First-principles data

pristine W(110), N atom (bonded to 2 H, and to 2 W of the surface) of intact adsorbed NH2, at a coverage of 0.88/nm² by PBEsol ΔSCF on r2SCAN+rVV10 geometries (remark: not checked against measurements; at best metastable, as a reacted form is lower) => XPS chemical shift of N 1s vs. N bonded to 3 H in NH3(g) (adsorbate-free surface work function added) -2.28 eV